DFT results

According to DFT-r2SCAN, Y$_2$Fe$_3$CoGe$_4$ [P$\bar{4}$m2] has a volume of 16.6 Å³/atom.

At the DFT-r2SCAN level, MgZrCu$_4$ [F$\bar{4}$3m] shows a computed band gap of 0.00 eV.

At the DFT-r2SCAN level, Ca$_2$Gd$_2$O$_5$ [C2/m] shows a volume of 14.4 Å³/atom.

According to DFT-PBEsol, a (211)-oriented V$_3$Mn$_4$Ga surface [Im$\bar{3}$m] has a surface energy of 3.22 J/m2.

According to DFT-r2SCAN, Lu3Ni3Bi4 [I-43d] has a volume of 21.9 Å³/atom.

At the DFT-r2SCAN level, Ba$_2$LaTaO$_6$ [P2$_1$/c] shows a density of 7.08 g/cm³, an energy above competing phases of -31 meV/atom and a cohesive energy of 6.68 eV/atom.

At the DFT-r2SCAN level, NaAuHfO$_3$ [C2/m] (spin-paired calculation) shows a formation energy of -2.36 eV/atom.

At the DFT-r2SCAN level, Ba2ZnMoO6 [R-3m] shows a bulk modulus of 123 GPa.

According to DFT-r2SCAN, CaPtH6 [R-3m] has a bulk modulus of 45 GPa.

According to r2SCAN+rVV10, Cu$_2$Ta$_2$Se$_5$ [P312] has a density of 8.18 g/cm³, an energy above competing phases of 72 meV/atom, a cohesive energy of 4.92 eV/atom and a states at Fermi level of 0.47 per eV per atom.

At the DFT-r2SCAN level, MgFe$_5$As$_6$ [P2$_1$/m] shows a largest atomic moment of 2.58 μB, a magnetisation of 0.00 T, a size of the spin polarisation at Fermi level of 0.00 % and a lead of parallel spins over the best other order of -61 meV per magnetic atom.

According to DFT-r2SCAN, BaZrSe$_3$ [Pnma] has a magnetic moment of 0.00 μB/atom.